Computed values

Within r²SCAN, the V_O–C_O pair in monoclinic HfO₂ [P2₁/c] (q = -2, 4-fold coordinated O site, host O–Hf bond lengths 2.14–2.25 Å) is found to have a Bader charge of O (one atom 3.9 Å from the defect's centre) of -1.37 e, a Bader charge of O (one atom 4.0 Å from the defect's centre) of -1.36 e, a Bader charge of O (one atom 4.7 Å from the defect's centre) of -1.30 e and a Bader charge of O (one atom 5.3 Å from the defect's centre) of -1.30 e. Within r²SCAN, the P_Si–Hf_Si pair in α-quartz SiO₂ [P3₂21] (defect charge of +1) is found to have a Bader charge of O (one atom 3.0 Å from the defect's centre) of -1.62 e, a Bader charge of O (one atom 3.1 Å from the defect's centre) of -1.42 e, a Bader charge of Si (one atom 3.4 Å from the defect's centre) of 3.23 e, a Bader charge of Si (one atom 3.6 Å from the defect's centre) of 3.22 e, a Bader charge of Si (one atom 3.8 Å from the defect's centre) of 3.23 e and a Bader charge of Si (one atom 4.1 Å from the defect's centre) of 3.22 e.